SrGe2Br3Cl3 in Cm by HSE06 hybrid DFT (remark: doubtful: it includes the strain energy of another functional's geometry) -> energy of mixing ΔE_mix (reference states: SrGe2Br6 and SrGe2Cl6, both in space group C2/m) 3.473 meV/atom